## orthorhombic Cs4KH3F2 (Immm, orthorhombic)
r2SCAN+rVV10 results
F 2p orbital occupancy per atom: 5.8
F 2p-band center vs. VBM (occupied states): -3.43 eV

## Zr4Nb2Ge3C3 (C2/c)
DFT (r2SCAN) results
Ge 4p orbital occupancy per atom: 2.8
mean energy of the filled germanium 4p states measured from the Fermi level: -3.12 eV
C 2p orbital occupancy per atom: 3.2
mean energy of the filled carbon 2p states measured from the Fermi level: -3.88 eV

## PtSbSe (P3m1)
DFT (r2SCAN) results
Pt 5d orbital occupancy per atom: 8.8
mean energy of the filled platinum 5d states measured from the Fermi level: -3.44 eV
Sb 5s orbital occupancy per atom: 1.8
mean energy of the filled antimony 5s states measured from the Fermi level: -9.07 eV
Sb 5p orbital occupancy per atom: 2.9
mean energy of the filled antimony 5p states measured from the Fermi level: -3.26 eV

## tetragonal YbMo2Al4 (I4/mmm, tetragonal)
DFT (r2SCAN) results
Al 3p orbital occupancy per atom: 2.1
mean energy of the filled aluminum 3p states measured from the Fermi level: -3.09 eV

## hexagonal CaF2 (P-62m, hexagonal)
DFT (r2SCAN) results
F 2p orbital occupancy per atom: 5.8
F 2p-band center vs. VBM (occupied states): -1.13 eV

## monoclinic Ca2AlVO5 (Cm, monoclinic)
r2SCAN+U results
Al 3p orbital occupancy per atom: 0.7
Al 3p-band center vs. VBM (occupied states): -5.59 eV
V 3d orbital occupancy per atom: 3.2
V 3d-band center vs. VBM (occupied states): -2.68 eV
O 2p orbital occupancy per atom: 5.2
O 2p-band center vs. VBM (occupied states): -4.44 eV

## trigonal Y2Ni3PtIn2 (P3m1, trigonal)
DFT (r2SCAN) results
Y 4d orbital occupancy per atom: 2.2
mean energy of the filled yttrium 4d states measured from the Fermi level: -2.41 eV
Ni 3d orbital occupancy per atom: 8.9
mean energy of the filled nickel 3d states measured from the Fermi level: -1.50 eV
Pt 5d orbital occupancy per atom: 9.0
mean energy of the filled platinum 5d states measured from the Fermi level: -3.43 eV

## cubic Pd2AgSn (Fm-3m, cubic)
DFT (r2SCAN) results
Sn 5p orbital occupancy per atom: 2.8
mean energy of the filled tin 5p states measured from the Fermi level: -3.82 eV

## monoclinic Cs3Sc2As3 (P21/m, monoclinic)
r2SCAN+rVV10 results
Cs 5p orbital occupancy per atom: 6.0
Cs 5p-band center vs. VBM (occupied states): -9.37 eV
Sc 3d orbital occupancy per atom: 1.7
As 4s orbital occupancy per atom: 1.7
As 4s-band center vs. VBM (occupied states): -9.49 eV
As 4p orbital occupancy per atom: 4.4

## triclinic C26H22CuN8O12 (P-1, triclinic)
r2SCAN+rVV10 results
N 2p orbital occupancy per atom: 3.7
N 2p-band center vs. VBM (occupied states): -5.95 eV
H 1s orbital occupancy per atom: 0.6
H 1s-band center vs. VBM (occupied states): -7.26 eV

## tetragonal Rh2VIn (I4/mmm, tetragonal)
DFT (r2SCAN) results
In 5p orbital occupancy per atom: 2.3
mean energy of the filled indium 5p states measured from the Fermi level: -3.62 eV

## hexagonal Zr6CuSe2 (P-62m, hexagonal)
DFT (r2SCAN) results
Zr 4d orbital occupancy per atom: 3.2
mean energy of the filled zirconium 4d states measured from the Fermi level: -1.79 eV
Cu 3d orbital occupancy per atom: 9.5
mean energy of the filled copper 3d states measured from the Fermi level: -3.77 eV
Se 4p orbital occupancy per atom: 4.4
mean energy of the filled selenium 4p states measured from the Fermi level: -5.61 eV

## trigonal CsEuCr2O8 (P-3m1, trigonal)
DFT (r2SCAN) results
Cr 3d orbital occupancy per atom: 3.9
Cr 3d-band center vs. VBM (occupied states): -3.75 eV
O 2p orbital occupancy per atom: 4.7
O 2p-band center vs. VBM (occupied states): -2.16 eV

## tetragonal LaSn2Bi (P4/mmm, tetragonal)
r2SCAN+rVV10 results
Sn 5p orbital occupancy per atom: 2.4
mean energy of the filled tin 5p states measured from the Fermi level: -2.66 eV
Bi 6s orbital occupancy per atom: 1.7
mean energy of the filled bismuth 6s states measured from the Fermi level: -11.05 eV
Bi 6p orbital occupancy per atom: 3.1
mean energy of the filled bismuth 6p states measured from the Fermi level: -2.84 eV

## orthorhombic Hg2In2ClF (Pmc21, orthorhombic)
r2SCAN+rVV10 results
Cl 3p orbital occupancy per atom: 5.3
mean energy of the filled chlorine 3p states measured from the Fermi level: -4.53 eV
F 2p orbital occupancy per atom: 5.6
mean energy of the filled fluorine 2p states measured from the Fermi level: -5.76 eV

## monoclinic Sr2Pd6GaSi (C2/m, monoclinic)
DFT (r2SCAN) results
Si 3p orbital occupancy per atom: 2.9
mean energy of the filled silicon 3p states measured from the Fermi level: -3.60 eV